{"formula": "Mn11Cu7O24", "sg": "P1, no. 1", "xc": "r2SCAN+U", "rigidity modulus [GPa]": 55, "modulus of elasticity [GPa]": 149}
{"formula": "In6TmCa", "sg": "P4/mmm, no. 123", "xc": "r²SCAN", "rigidity modulus [GPa]": 26, "modulus of elasticity [GPa]": 66}